First-principles data

formula & space group & system & theory & mean distance to the closest neighbouring atom [Å] & extent of the slab's atomic coordinates along the surface normal [Å] & minimum interatomic distance [Å] \\
\hline
Mo2C & Pbcn & (001) surface, 7.8 Å film & PBEsol & 2.059 & 6.321 & 2.031 \\